DFT results

Q: What does DFT-r2SCAN give for monoclinic ZnSeO3 (P21/c)?
A: The mass-specific isochoric heat capacity at 298 K is 0.498 J g⁻¹ K⁻¹.

Task: estimate the r²SCAN+rVV10 result for orthorhombic Ba2GeS4 (Pnma).
Answer: mass-specific isochoric heat capacity at 298 K 0.339 J g⁻¹ K⁻¹